Calculated properties

Q: What does r2SCAN give for AgZn2InS4 (silver zinc indium sulfide) [I-4, no. 82]?
A: The density is 4.57 g/cm³, the energy above competing phases is 13 meV/atom and the cohesive energy is 3.26 eV/atom.

Q: What does r2SCAN give for Mo2OS3 [R3m, no. 160]?
A: The volume is 17.7 Å³ per atom.

Task: estimate the r2SCAN result for Ga2MgSiN4 [I-42m, no. 121].
Answer: density 4.70 g/cm³, energy above competing phases 29 meV/atom and cohesive energy 4.88 eV/atom

Task: estimate the r2SCAN result for the (100) face of Bi2ZnO4 (bismuth zinc oxide) [P4/ncc, no. 130].
Answer: surface energy 0.45 J/m²

Task: estimate the r2SCAN result for Fe15Rh8B6 (iron rhodium boride) [Fm-3m, no. 225].
Answer: volume 11.5 Å³ per atom

Task: estimate the HSE06 result for Th5LaK2O11N [P-3m1, no. 164].
Answer: volume 16.4 Å³ per atom

Q: What does r2SCAN give for covellite CuS [P63/mmc]?
A: The density is 4.74 g/cm³, the energy above competing phases is 8 meV/atom, the cohesive energy is 3.70 eV/atom and the states at Fermi level is 0.28 per eV per atom.
Measurements on it find a density of 4.64 g/cm³ (hexagonal) and a cohesive energy of 668 kJ/mol, or 3.46 eV per atom (heats of formation).

Task: estimate the r²SCAN+rVV10 result for the Al2Ga2Ge4TeSe3 (001) surface [P2/m, no. 10].
Answer: semilocal electron affinity 3.82 eV and semilocal ionisation energy 4.74 eV

Q: What does r2SCAN give for TiWC2 (titanium tungsten carbide) [P6_3/mmc, no. 194]?
A: The bulk modulus is 333 GPa.

Task: estimate the r2SCAN result for Ta2N3 (tantalum nitride) [P6_3/mmc, no. 194] (remark: the magnetic order is undecided).
Answer: largest atomic moment 0.10 μB, magnetisation 0.13 T and size of the spin polarisation at Fermi level 10 %

Task: estimate the r2SCAN result for Au2Pt6LuNaB2 [P6/mmm, no. 191].
Answer: volume 16.4 Å³ per atom

Task: estimate the r2SCAN result for MoTaZr6Sr8O24 [P-1, no. 2].
Answer: calculated band gap 0.78 eV